Computed values

We ran G0W0@ωB97X-D3(BJ)//ωB97X-D3(BJ) on gaseous TaPhF4 (name: tetrafluoro(phenyl)tantalum) (remark: not checked against measurements) and found that its E_B of occupied level 25 (numbered from the HOMO, degenerate levels grouped) is 36.7 eV.
When gaseous MnCp(CO)(N2) (name: carbonyl(cyclopentadienyl)(dinitrogen)manganese) is calculated with G0W0@ωB97X-D3(BJ)//ωB97X-D3(BJ) (remark: not checked against measurements; a ground state's spin is unsure), the E_B of occupied level 25 (numbered from the HOMO, degenerate levels grouped) is 33.5 eV and the E_B of occupied level 26 (numbered from the HOMO, degenerate levels grouped) is 34.7 eV.